Formula & Symmetry & Case & Method & Remark & Result \\
\hline
zinc-blende InP & F-43m & Au on In's site, net spin 1 μB at charge -1 and 0 μB at charge -2 & HISS + one-dimensional multiphonon theory with HSE06 coupling & other routes probably dominate; such values missed their lab check badly, and real capture can be far faster & electron trapping cross-section at 300 K, direct multiphonon mechanism, trap charge -1 before capture 2.1e-23 cm² \\
amorphous oxide with a metal composition of In:Ga:Zn = 3:1:1 & - & O atom (bonded to 2 In, 1 Ga and 1 Zn; 4.00 Å from the defect) at interstitial H (charge +1; as a hydroxyl; nearest metals In at 2.5 Å, Zn at 2.6 Å, In at 2.8 Å, In at 2.8 Å and Zn at 2.8 Å) & LAK on r2SCAN geometries & such values missed their lab check; a learned potential made the glass; includes a lasting rearrangement of the glass & nuclear quadrupole coupling constant C_Q of ¹⁷O 2.25 MHz \\
TiO₂ in the rutile structure with Al on 2 of the Ti sites and 1 O site left vacant in 16 formula units & - & lowest-energy configuration found, (101) film under +1% biaxial strain, space group P1 & r2SCAN+rVV10 & not checked against measurements; the rutile cell can't hold a distortion that may lower it; for one orientation of the dopants & O character of the VBM 0.98; CBM Ti fraction 0.95; CBM O fraction 0.05 \\
amorphous InGaZnO4 of low density (5.53 g/cm³) & - & O atom (bonded to 2 Ga and 1 Zn at 1.82 to 2.01 Å), defect-free, quenched sample 6 & r2SCAN with semicore states & such values missed their lab check; a learned potential made the glass & nuclear quadrupole coupling constant C_Q of ¹⁷O 4.93 MHz \\
wurtzite Al0.75Sc0.25N with O on 6.25% of the anion sites and compensating vacancies on 2.08% of the cation sites & - & (0001) film at +2% biaxial strain, one quasi-random Al35Sc12N45O3 cell & HSE06 on r2SCAN+rVV10 geometries & this method missed its lab check & computed bandgap (counting any defect levels) 4.47 eV \\
reaction RuCp2* + O* → Ru(Cp)* + cyclo[CH(O)CHCHCHCH]* on Ru(10-11) & - & - & harmonic transition-state theory on optB88-vdW//rev-vdW-DF2 & the same calculation in rev-vdW-DF2 missed its lab check on barriers; the path may rise further; only an estimate, as no saddle converged & log10 k_fwd (s⁻¹ per site, unit coverages) at 200 °C -0.5; log10 k_fwd (s⁻¹ per site, unit coverages) at 300 °C 1.7; log10 k_fwd (s⁻¹ per site, unit coverages) at 400 °C 3.3; log10 of the reverse reaction rate per site in s⁻¹ at unit coverages and 300 °C -13.6 \\
isolated neutral Ag–In atom pair & - & screened-to-unscreened ratio of the internuclear potential, for the lowest state found & scalar-relativistic r2SCAN & not checked against measurements & screening function at an interatomic distance of 2.4 Å -0.000122 \\
ion-pair production in the gas phase (e + CH₂FCF₃ → CH₂F⁺ + CF₃⁻ + e) & - & parent molecule: 1,1,1,2-tetrafluoroethane & r2SCAN-D4//ωB97X-D3(BJ) & not checked against measurements & thermochemical threshold E_th(0 K) 11.54 eV \\